We ran r2SCAN on an O atom (bonded to 2 In, 1 Ga and 1 Zn; 3.40 Å from the defect) at interstitial H (charge +1; as a hydroxyl; nearest metals Zn at 2.3 Å, Zn at 2.4 Å, Zn at 2.5 Å, Ga at 2.6 Å and In at 2.9 Å) in amorphous InGaZnO$_{4}$ generated with a cooling rate of 3 K/ps (remark: not checked against measurements; a learned potential made the glass; includes a lasting rearrangement of the glass; without the cell's charged background, about 0.2 eV higher per unit of positive charge; with the core hole its sign may differ) and found that its O 1s XPS binding energy shift (initial-state approximation) referenced to the mean of all O sites in the defect-free film is -0.13 eV and its initial-state oxygen 1s core-electron binding energy minus that of the same atom without the defect is 0.04 eV.